compound, space group, case, theory, remark, result
orthorhombic CaSiN2, Pna21, "carbon on the nitrogen site (C_{N}) (site 1 of 2), substituted fraction x = 1/16", SevenNet-l3i5+D3(BJ) (machine-learned potential), -, substitution energy 3.48 eV
InGaN2, Pc, "neutral H interstitial, 32-atom cell, from the pure elements", MS0, doubtful: it includes the strain energy of another functional's geometry, defect formation energy 1.49 eV
hexagonal HfB2, -, "aluminum on the hafnium site (Al_{Hf}), 12.5% Al substitution", r2SCAN meta-GGA, -, lattice constant a 3.111 Å; lattice constant c 3.485 Å; mean distance from the doped site to its 12 nearest neighbours 2.482 Å; change in volume per atom -1.444 %
tetragonal Ni5HfSc4, P4/mmm, -, r2SCAN meta-GGA, -, density of states within about 0.2 eV of the Fermi level 0.704 states/eV per atom